[HSE06] B8CdO14Sr (Pm): calculated band gap = 5.48 eV
[r²SCAN] TlInCl2 (P213): calculated band gap = 2.03 eV